DFT results

We ran GGA-PBEsol on NbCu2 intermetallic [#71] (remark: without LO-TO splitting) and found that its maximum zone-center phonon frequency (no LO-TO splitting) is 231 cm^-1.